First-principles data

Crystal, Symmetry, System, Method, Remark, Formation enthalpy [eV]
Nb15Ru, "Pm-3m, No. 221", "neutral niobium-site vacancy (V_Nb) (site 2 of 4), 32-atom cell, Nb-rich growth conditions", PBEsol, -, 2.4
In4GaTe4Se, Imm2, "neutral Te vacancy (site 1 of 4), 30-atom cell, from the pure elements", mBEEF, doubtful: it includes the strain energy of another functional's geometry, 1.3
Sr2CaCu2, P4/mbm, "neutral Sr-on-Ca antisite, 30-atom cell, from the pure elements", r²SCAN+SOC, doubtful: it includes the strain energy of another functional's geometry, 0.1
HfRh2Ga, "P4/mmm, No. 123", "neutral interstitial nitrogen atom (N_i), 32-atom supercell, elemental reference states", PET-OMat-S (machine-learned potential), -, 0.5
B7P4AsSb2, "Cm, No. 8", "neutral antimony-site vacancy (V_Sb) (site 1 of 2), 28-atom supercell, elemental reference states", PET-OMat-S+D3(BJ) (machine-learned potential), -, 4.0
VCrIr6, "P-6m2, No. 187", "neutral antisite vanadium on the iridium sublattice (site 1 of 2), 24-atom supercell, elemental reference states", HSE06, doubtful: it includes the strain energy of another functional's geometry, -0.3
Sc2Hf2N3, "P-1, No. 2", "neutral interstitial carbon atom (C_i), 28-atom supercell, elemental reference states", HSE06, doubtful: it includes the strain energy of another functional's geometry, -2.0
AgIn3Sb2Te2, P-4m2, "neutral In-on-Te antisite, 32-atom cell, from the pure elements", SevenNet-0 (machine-learned potential), -, 1.1
TiSn3S2Se6, "P3m1, No. 156", "neutral antisite titanium on the tin sublattice (Ti_Sn) (site 2 of 3), 36-atom supercell, elemental reference states", r²SCAN+D3(BJ)-ATM, doubtful: it includes the strain energy of another functional's geometry, -2.1
Pd5Al6, C2/m, "neutral Pd-on-Al antisite (13-fold site), 33-atom cell, Al-rich", r²SCAN, -, 2.5
Zr5CN4, "Immm, No. 71", "neutral interstitial boron atom (B_i), 30-atom supercell, elemental reference states", HSE06, doubtful: it includes the strain energy of another functional's geometry, 4.0
VMoC, P3m1, "neutral Mo vacancy, 27-atom cell, from the pure elements", r²SCAN+SOC, -, 3.5
LaMnGe, "P4/nmm, No. 129", "neutral antisite manganese on the lanthanum sublattice (Mn_La), 24-atom supercell, elemental reference states", HSE06, doubtful: it includes the strain energy of another functional's geometry, 1.3
Pt4NiAu, P4/mmm, "neutral Pt vacancy (next to 4 Ni and 8 Pt), 24-atom cell, from the pure elements", SevenNet-0 (machine-learned potential), -, 1.1
Fe3Ir, Fm-3m, "neutral Fe vacancy (next to 8 Fe), 32-atom cell, Ir-rich", SevenNet-l3i5 (machine-learned potential), -, 2.0
HfZrS3Te, P-3m1, "neutral Zr vacancy, 36-atom cell, from the pure elements", MS0, doubtful: it includes the strain energy of another functional's geometry, 4.4
SiGeO4, Cmmm, "neutral O vacancy (next to 2 Ge and 1 Si), 24-atom cell, from the pure elements", WC, doubtful: it includes the strain energy of another functional's geometry, 4.6
CoVS3, "P21/m, No. 11", "neutral sulfur-site vacancy (v_S) (4-fold site), 30-atom supercell, elemental reference states", PET-OMat-S (machine-learned potential), doubtful: it includes the strain energy of another functional's geometry, 1.8
SnGe2Si3N8, Imm2, "neutral N vacancy (next to 2 Ge and 2 Si), 28-atom cell, from the pure elements", LDA, doubtful: it includes the strain energy of another functional's geometry, 4.5
PbCdSn2Te4, "P2/m, No. 10", "neutral antisite tellurium on the lead sublattice (Te_Pb), 32-atom supercell, elemental reference states", SOGGA, doubtful: it includes the strain energy of another functional's geometry, 1.1
Sr2OTe, "P4/nmm, No. 129", "neutral strontium-site vacancy (V_Sr) (10-fold site), 32-atom supercell, elemental reference states", r²SCAN+rVV10, -, 6.4
Sc7GaN8, "C2/m, No. 12", "neutral interstitial hydrogen atom (H_i), 32-atom supercell, elemental reference states", PET-OMat-S (machine-learned potential), -, 0.7
ScAu4Zn2Al, "R-3m, No. 166", "neutral antisite gold on the scandium sublattice (Au_Sc), 32-atom supercell, elemental reference states", PBEsol, -, 2.1
CaPt3B, "P-6m2, No. 187", "neutral platinum-site vacancy (V_Pt), 30-atom supercell, elemental reference states", LDA, doubtful: it includes the strain energy of another functional's geometry, 2.6